Calculated properties

## h-BN (space group P63/mmc), vacancy of N, net spin 1 μB at charge 0 and 0 μB at charge -1
DD-r2SCAN results
remark: such values missed their lab check
FWHM at 0 K of the luminescence from electron capture by a centre of charge 0: 0.46 eV
emission bandwidth at 0 K for hole capture by a center of charge -1: 0.55 eV

## 3C-SiC (space group F-43m), O on C's site, net spin 0 μB at charge +2 and 1 μB at charge +1
DD-r2SCAN results
remark: such values missed their lab check
FWHM at 0 K of the luminescence from electron capture by a centre of charge +2: 0.27 eV
emission bandwidth at 0 K for hole capture by a center of charge +1: 0.27 eV

## wurtzite AlN (space group P63mc), interstitial Al, net spin 1 μB at charge 0 and 0 μB at charge -1, in a metastable form at charge -1
HSE06 results
remark: such values missed their lab check
emission bandwidth at 0 K for hole capture by a center of charge -1: 0.53 eV

## rutile germanium dioxide, rhodium replacing germanium (RhGe), total magnetization (μB): 2 for q = +1, 1 for q = 0
HSE06 results
remark: such values missed their lab check
FWHM at 0 K of the luminescence from electron capture by a centre of charge +1: 0.55 eV

## monoclinic HfO2 (space group P21/c), S on O's site next to interstitial H, on the O site with 3 Hf neighbours at a mean 2.08 Å, net spin 1 μB at charge +2 and 0 μB at charge +1
HISS results
remark: it has rearranged away from the named sites; one charge is never the lowest (negative U); such values missed their lab check
FWHM at 0 K of the luminescence from electron capture by a centre of charge +2: 0.65 eV

## rhombohedral lanthanum aluminate, oxygen vacancy (VO), total magnetization (μB): 0 for q = +2, 1 for q = +1
DD-r2SCAN results
remark: such values missed their lab check
FWHM at 0 K of the luminescence from electron capture by a centre of charge +2: 0.56 eV
emission bandwidth at 0 K for hole capture by a center of charge +1: 0.55 eV

## C (space group Fd-3m), S on C's site next to interstitial H, net spin 0 μB at charge +1 and 1 μB at charge 0
HISS results
remark: such values missed their lab check
FWHM at 0 K of the luminescence from electron capture by a centre of charge +1: 0.34 eV
emission bandwidth at 0 K for hole capture by a center of charge 0: 0.48 eV

## sphalerite zinc selenide, iron replacing zinc (FeZn), total magnetization (μB): 5 for q = +1, 4 for q = 0
HISS results
remark: such values missed their lab check
FWHM at 0 K of the luminescence from electron capture by a centre of charge +1: 0.21 eV

## hexagonal lanthanum oxide (space group P-3m1), cobalt replacing lanthanum (CoLa), total spin moment of 3 μB in the -1 charge state and 2 μB in the -2 charge state, with a metastable structure in the -1 charge state
r2SCAN results
remark: it has rearranged away from the named sites; such values missed their lab check
FWHM at 0 K of the luminescence from electron capture by a centre of charge -1: 0.45 eV